1. CuSiTa4 (I422, no. 97): r2SCAN unscreened plasma energy of free electrons 3.45 eV, least unscreened plasma energy over polarisations 2.78 eV, lowest plasmon 20.62 eV, sunlight absorbed by an opaque piece 44 %, daylight through a 10 nm film 22 %, width of hyperbolic range 0.00 eV
2. Fe2ScTa (P4/mmm, no. 123): r2SCAN unscreened plasma energy of free electrons 2.87 eV, lowest plasmon 16.39 eV, sunlight absorbed by an opaque piece 45 %, daylight through a 10 nm film 17 %, mean interband ε2 from 800 to 2500 nm 32
3. LaPd2Rh3 (P6/mmm, no. 191): r2SCAN unscreened plasma energy of free electrons 4.64 eV, least unscreened plasma energy over polarisations 4.29 eV, lowest plasmon 9.81 eV, plasmonic quality −ε1/ε2 at 633 nm 0.49, sunlight absorbed by an opaque piece 32 %, daylight through a 10 nm film 20 %
4. Al4BaSr (Imm2, no. 44): r2SCAN unscreened plasma energy of free electrons 2.08 eV, least unscreened plasma energy over polarisations 1.60 eV, lowest plasmon 11.48 eV, sunlight absorbed by an opaque piece 43 %, daylight through a 10 nm film 14 %, width of hyperbolic range 0.00 eV
5. B2Co3Zr (R-3m, no. 166): r2SCAN unscreened plasma energy of free electrons 3.17 eV, least unscreened plasma energy over polarisations 2.32 eV, lowest plasmon 22.07 eV, plasmonic quality −ε1/ε2 at 633 nm 0.09, sunlight absorbed by an opaque piece 42 %, daylight through a 10 nm film 20 %
6. Al3CuLa2Zn4 (P-4m2, no. 115): r2SCAN unscreened plasma energy of free electrons 4.48 eV, least unscreened plasma energy over polarisations 4.25 eV, lowest plasmon 12.97 eV, sunlight absorbed by an opaque piece 40 %, daylight through a 10 nm film 23 %, width of hyperbolic range 0.00 eV
7. Ga2PtZn (Cmcm, no. 63): r2SCAN unscreened plasma energy of free electrons 5.48 eV, least unscreened plasma energy over polarisations 4.75 eV, lowest plasmon 15.06 eV, sunlight absorbed by an opaque piece 37 %, daylight through a 10 nm film 20 %, width of hyperbolic range 0.00 eV
8. Au5In2Ge (P1): r2SCAN unscreened plasma energy of free electrons 5.34 eV, least unscreened plasma energy over polarisations 5.09 eV, lowest plasmon 10.96 eV, plasmonic quality −ε1/ε2 at 633 nm 1.2, sunlight absorbed by an opaque piece 22 %, daylight through a 10 nm film 20 %
9. Mg3Rh4Sb (R-3m): r2SCAN unscreened plasma energy of free electrons 4.11 eV, lowest plasmon 18.03 eV, plasmonic quality −ε1/ε2 at 633 nm 0.10, sunlight absorbed by an opaque piece 44 %, daylight through a 10 nm film 27 %, width of hyperbolic range 0.00 eV
10. BaCaZn (P4/nmm, no. 129): r2SCAN+rVV10 unscreened plasma energy of free electrons 3.34 eV, least unscreened plasma energy over polarisations 2.71 eV, lowest plasmon 8.12 eV, plasmonic quality −ε1/ε2 at 633 nm 1.0, sunlight absorbed by an opaque piece 37 %, daylight through a 10 nm film 46 %
11. Ca3La3Au4 (Amm2): r2SCAN unscreened plasma energy of free electrons 2.21 eV, least unscreened plasma energy over polarisations 1.95 eV, lowest plasmon 3.48 eV, width of clear window above plasmon 0.00 eV, plasmonic quality −ε1/ε2 at 633 nm 0.81, sunlight absorbed by an opaque piece 35 %
12. Cu15PtZn4 (P4/mmm, no. 123): r2SCAN unscreened plasma energy of free electrons 7.02 eV, least unscreened plasma energy over polarisations 6.46 eV, lowest plasmon 10.30 eV, plasmonic quality −ε1/ε2 at 633 nm 1.8, sunlight absorbed by an opaque piece 20 %, daylight through a 10 nm film 39 %